Calculated properties

[SCAN] PdNiSi2 (space group Pmm2), C substituting for Si (next to 2 Ni, 4 Pd and 4 Si), 6.25% C: density of states within about 0.4 eV of the Fermi level = 0.278 states/eV per atom
[PBE] SnGe2CSi8 (space group No. 8): density of states within about 0.4 eV of the Fermi level = 0.100 states/eV per atom, highest zone-centre vibration of the computed cell = 654.8 cm⁻¹
[LDA] AgCu2Sn (space group No. 11): density of states within about 0.4 eV of the Fermi level = 0.242 states/eV per atom
[PBEsol] GeSb2Te4 (space group No. 166), Sn_Ge, 1 of 4 replaced: density of states within about 0.4 eV of the Fermi level = 0.468 states/eV per atom
[optB86b-vdW] Au4In7Bi (space group No. 38), Sn_In (site 5 of 5), 14.3% Sn substitution: density of states within about 0.4 eV of the Fermi level = 0.358 states/eV per atom
[r2SCAN+SOC] breithauptite (NiSb), Sn_Sb, 1 of 16 replaced: density of states within about 0.4 eV of the Fermi level = 0.475 states/eV per atom
[PBEsol] HfZr2TaS8, freestanding sheet: density of states within about 0.4 eV of the Fermi level = 0.289 states/eV per atom
[r2SCAN] W3Mo5N8 (space group No. 8), Mn_W (site 1 of 3), 1 of 6 replaced (remark: doubtful): density of states within about 0.4 eV of the Fermi level = 0.384 states/eV per atom
[LAK] Hf4C3N (space group Pm-3m), Y substituting for Hf (next to 4 C and 2 N), 25% Y: density of states within about 0.4 eV of the Fermi level = 0.113 states/eV per atom
[LDA] Na3AgIn2 (space group No. 227), V_Ag[0], simulation box of 24 atoms: density of states within about 0.4 eV of the Fermi level = 0.344 states/eV per atom
[PBEsol] SnGe2 (space group No. 156), In_Sn (site 2 of 2), 1 of 8 replaced: density of states within about 0.4 eV of the Fermi level = 0.134 states/eV per atom
[PBE] HfZrTi2W8 (space group No. 156): density of states within about 0.4 eV of the Fermi level = 0.583 states/eV per atom
[vdW-DF-cx] Cu, V_Cu[0], simulation box of 27 atoms: density of states within about 0.4 eV of the Fermi level = 0.257 states/eV per atom
[PBEsol] orthorhombic PtSi: density of states within about 0.4 eV of the Fermi level = 0.239 states/eV per atom
[rev-vdW-DF2] Mo, W_Mo, 1 of 32 replaced: density of states within about 0.4 eV of the Fermi level = 0.686 states/eV per atom
[PBE] RuO2 (space group P42/mnm): density of states within about 0.4 eV of the Fermi level = 0.644 states/eV per atom
[r2SCAN+rVV10] TaWS4 (space group No. 164), V_W[0], simulation box of 36 atoms: density of states within about 0.4 eV of the Fermi level = 0.344 states/eV per atom
[r2SCAN] C14 ZrAl2: density of states within about 0.4 eV of the Fermi level = 0.343 states/eV per atom
[PBE+D3(BJ)] HfTiS2Se2 (space group P-3m1), Ta substituting for Hf, 1 in 4 (remark: doubtful): density of states within about 0.4 eV of the Fermi level = 0.304 states/eV per atom
[r2SCAN] Hf2ZrSe3Te3 (space group No. 156), V_Te[0] (site 3 of 3), simulation box of 36 atoms: density of states within about 0.4 eV of the Fermi level = 0.274 states/eV per atom
[PBE+D3(BJ)] Al4N3P (space group No. 156), C_N (site 3 of 3), 16.7% C substitution: density of states within about 0.4 eV of the Fermi level = 0.105 states/eV per atom
[PBEsol] HfZrCN (space group No. 160), P_C, 1 of 7 replaced: density of states within about 0.4 eV of the Fermi level = 0.251 states/eV per atom
[LDA] Ti2TaNbC4 (space group No. 8): density of states within about 0.4 eV of the Fermi level = 0.308 states/eV per atom
[optB88-vdW] Hf4Se5Te3 (space group No. 8): density of states within about 0.4 eV of the Fermi level = 0.188 states/eV per atom
[LDA+SOC] HfTeSe (space group No. 156), Cl_Se, 1 of 9 replaced: density of states within about 0.4 eV of the Fermi level = 0.283 states/eV per atom
[PBE] WVN2 (space group P63/mmc), neutral B interstitial, 32-atom cell: density of states within about 0.4 eV of the Fermi level = 0.320 states/eV per atom
[LDA] cubic perovskite BaNbO3 (space group Pm-3m): density of states within about 0.4 eV of the Fermi level = 0.240 states/eV per atom
[vdW-DF] thiospinel CuTi2S4 (space group Fd-3m), Cl substituting for S, 6.25% Cl (remark: doubtful): density of states within about 0.4 eV of the Fermi level = 0.588 states/eV per atom
[LDA] Nb3CN2 (space group No. 155), V_C[0], simulation box of 24 atoms: density of states within about 0.4 eV of the Fermi level = 0.323 states/eV per atom
[PBE+D3(BJ)] α-TiBr3: density of states within about 0.4 eV of the Fermi level = 0.669 states/eV per atom, spin polarisation near the Fermi level = 95.26 %, largest spin moment on one atom = 0.809 μB
[LDA] Ta2W2GeSi7 (space group No. 44): density of states within about 0.4 eV of the Fermi level = 0.266 states/eV per atom
[PBE] Re7B3 (space group No. 186), S_B, 16.7% S substitution: density of states within about 0.4 eV of the Fermi level = 0.588 states/eV per atom